First-principles data

* HfSi₃C₄ (space group No. 115): GGA-PBEsol (remark: doubtful) static dielectric constant 14.1
* PtAuNi2Si2 (space group P3m1): GGA-PBEsol resistivity times mean free path, ρλ (in the basal plane) 10.39 10⁻¹⁶ Ω m², resistivity times mean free path, ρλ (along c) 15.22 10⁻¹⁶ Ω m², Poisson's ratio (Hill average) 0.418, longitudinal speed of sound in a polycrystal 4.219 km/s, transverse speed of sound in a polycrystal 1.584 km/s, elastic Debye temperature 223.6 K